1. Ge1 La3 S2 (001) surface [Immm, #71], 12.5 Å film: r²SCAN+SOC WF 2.06 eV